{"formula": "In-Ga-Zn oxide (amorphous, 3:1:1 metal atomic ratio)", "case": "In atom (bonded to 6 O at 2.13 to 2.27 Å), defect-free, melt-quenched sample 3", "xc": "r2SCAN with semicore states", "remark": "such values missed their lab check, which had only other elements; a learned potential made the glass", "¹¹⁵In quadrupolar coupling constant C_Q [MHz]": -106}
{"formula": "In-Ga-Zn oxide (amorphous, 4:2:3 metal atomic ratio)", "case": "In atom (bonded to 6 O; 2.58 Å from the defect) at interstitial H (charge +1; as a hydroxyl; nearest metals Zn at 2.3 Å, In at 2.6 Å, In at 2.6 Å, Zn at 2.6 Å and In at 3.0 Å)", "xc": "LAK on r2SCAN geometries", "remark": "such values missed their lab check, which had only other elements; a learned potential made the glass; the structure isn't a minimum in HSE06; includes a lasting rearrangement of the glass", "¹¹⁵In quadrupolar coupling constant C_Q [MHz]": 159}
{"formula": "a-In₂O₃", "case": "In atom (neighbours O at 2.11, 2.14, 2.14, 2.16 and 2.43 Å; H at 1.89 Å; nearest metal In at 3.23 Å; 1.89 Å from the defect) at interstitial H (charge -1; as H on metal; nearest metals In at 1.9 Å, In at 1.9 Å, In at 2.6 Å, In at 2.6 Å and In at 3.8 Å)", "xc": "r2SCAN meta-GGA", "remark": "such values missed their lab check, which had only other elements; a learned potential made the glass; usually not the lowest form at this charge", "¹¹⁵In quadrupolar coupling constant C_Q [MHz]": 201, "EFG asymmetry parameter η": 0.49}
{"formula": "non-crystalline In-Zn oxide of metal composition In:Zn = 1:1", "case": "In atom (bonded to 6 O at 2.11 to 2.34 Å), defect-free, melt-quenched sample 4", "xc": "HSE06 on r2SCAN geometries", "remark": "such values missed their lab check, which had only other elements; a learned potential made the glass", "¹¹⁵In quadrupolar coupling constant C_Q [MHz]": -117}
{"formula": "non-crystalline In-Ga oxide of metal composition In:Ga = 3:1", "case": "In atom (bonded to 6 O; to 5 O without the defect; 3.07 Å from the defect) at an O vacancy (charge +2; the missing O was bonded to 2 In and 1 Ga; nearest metals In at 2.1 Å, Ga at 2.4 Å, In at 2.8 Å, In at 3.1 Å and In at 3.5 Å)", "xc": "LAK on r2SCAN geometries", "remark": "such values missed their lab check, which had only other elements; a learned potential made the glass; includes a lasting rearrangement of the glass", "¹¹⁵In quadrupolar coupling constant C_Q [MHz]": 220}
{"formula": "amorphous In-Ga oxide (In:Ga = 1:1)", "case": "In atom (bonded to 5 O at 2.03 to 2.31 Å), defect-free, quenched sample 4", "xc": "r2SCAN meta-GGA", "remark": "such values missed their lab check, which had only other elements; a learned potential made the glass", "¹¹⁵In quadrupolar coupling constant C_Q [MHz]": -365, "EFG asymmetry parameter η": 0.46}
{"formula": "In-Ga-Zn oxide (amorphous, 2:3:1 metal atomic ratio)", "case": "In atom (bonded to 6 O; 3.75 Å from the defect) at interstitial H (charge -1; as H on metal; nearest metals In at 1.8 Å, Ga at 1.8 Å, Zn at 2.8 Å, Ga at 3.0 Å and In at 3.1 Å)", "xc": "r2SCAN meta-GGA", "remark": "such values missed their lab check, which had only other elements; a learned potential made the glass; usually not the lowest form at this charge", "¹¹⁵In quadrupolar coupling constant C_Q [MHz]": -227, "EFG asymmetry parameter η": 0.81}
{"formula": "InGaZnO₄ quenched into the amorphous state at 3 K ps⁻¹", "case": "In atom (bonded to 6 O; 3.32 Å from the defect) at an O vacancy holding one H (charge +1; as H on metal; the missing O was bonded to 3 In and 1 Zn; nearest metals Zn at 2.0 Å, In at 2.0 Å, In at 2.7 Å, In at 3.1 Å and Ga at 3.3 Å)", "xc": "LAK on r2SCAN geometries", "remark": "such values missed their lab check, which had only other elements; a learned potential made the glass", "¹¹⁵In quadrupolar coupling constant C_Q [MHz]": -198}
{"formula": "In-Ga-Zn oxide (amorphous, 2:1:1 metal atomic ratio)", "case": "In atom (with a share of the trapped electrons; neighbours O at 2.14, 2.16, 2.28 and 2.60 Å; nearest metal In at 2.84 Å; 4.36 Å from the defect) at interstitial H (charge -1; as a hydroxyl; nearest metals Ga at 2.4 Å, In at 2.5 Å, In at 2.6 Å, Zn at 2.7 Å and In at 3.0 Å)", "xc": "HSE06 on r2SCAN geometries", "remark": "such values missed their lab check, which had only other elements; a learned potential made the glass; it may ionize in a larger cell; metals trap two of the electrons, and in HSE06 such forms are almost never as stable as charge +1", "¹¹⁵In quadrupolar coupling constant C_Q [MHz]": -387, "EFG asymmetry parameter η": 0.54}
{"formula": "In-Ga-Zn oxide (amorphous, 3:1:2 metal atomic ratio)", "case": "In atom (bonded to 5 O and 1 H; to 6 O without the defect; 2.10 Å from the defect) at an O vacancy holding two H (charge 0; as two H on metals; the missing O was bonded to 2 In and 1 Ga; nearest metals In at 1.8 Å, Ga at 2.1 Å, In at 2.4 Å, Ga at 3.1 Å and Zn at 3.4 Å)", "xc": "r2SCAN meta-GGA", "remark": "such values missed their lab check, which had only other elements; a learned potential made the glass; includes a lasting rearrangement of the glass", "¹¹⁵In quadrupolar coupling constant C_Q [MHz]": -185, "EFG asymmetry parameter η": 0.79}
{"formula": "In-Ga-Zn oxide (amorphous, 5:1:3 metal atomic ratio)", "case": "In atom (bonded to 5 O; 2.07 Å from the defect) at an O vacancy holding one H (charge +1; as H on metal; the missing O was bonded to 3 In and 1 Zn; nearest metals Zn at 1.6 Å, In at 2.1 Å, In at 2.6 Å, Zn at 3.0 Å and In at 3.0 Å)", "xc": "r2SCAN meta-GGA", "remark": "such values missed their lab check, which had only other elements; a learned potential made the glass; the sign means little, as η is near 1", "¹¹⁵In quadrupolar coupling constant C_Q [MHz]": 183, "EFG asymmetry parameter η": 0.98}
{"formula": "non-crystalline In-Zn oxide of metal composition In:Zn = 5:1", "case": "In atom (bonded to 4 O; 3.43 Å from the defect) at interstitial H (charge +1; as a hydroxyl; nearest metals In at 2.6 Å, In at 2.7 Å, In at 2.9 Å, In at 3.0 Å and In at 3.2 Å)", "xc": "HSE06 on r2SCAN geometries", "remark": "such values missed their lab check, which had only other elements; a learned potential made the glass", "¹¹⁵In quadrupolar coupling constant C_Q [MHz]": -177}
{"formula": "amorphous In-Ga-Zn oxide (In:Ga:Zn = 2:2:1)", "case": "In atom (bonded to 5 O at 2.02 to 2.27 Å) (the lower in coupling of 2 such), defect-free, quenched sample 4", "xc": "r2SCAN with semicore states", "remark": "such values missed their lab check, which had only other elements; a learned potential made the glass", "¹¹⁵In quadrupolar coupling constant C_Q [MHz]": 157}
{"formula": "In-Ga-Zn oxide (amorphous, 2:1:2 metal atomic ratio)", "case": "In atom (bonded to 5 O; 3.95 Å from the defect) at an O vacancy (charge +2; the missing O was bonded to 2 In and 1 Zn; nearest metals In at 2.3 Å, In at 2.4 Å, Zn at 2.8 Å, In at 2.8 Å and In at 3.1 Å)", "xc": "HSE06 on r2SCAN geometries", "remark": "such values missed their lab check, which had only other elements; a learned potential made the glass", "¹¹⁵In quadrupolar coupling constant C_Q [MHz]": -195}
{"formula": "amorphous In-Ga-Zn oxide (In:Ga:Zn = 5:1:6)", "case": "In atom (bonded to 4 O at 2.03 to 2.10 Å), defect-free, quenched sample 2", "xc": "HSE06 on r2SCAN geometries", "remark": "such values missed their lab check, which had only other elements; a learned potential made the glass", "¹¹⁵In quadrupolar coupling constant C_Q [MHz]": -186}